First-principles data

[AM05] (110) cubic ScAgCuIn surface [F4̄3m, No. 216], 11.5 Å thick: calculated band gap = 0.00 eV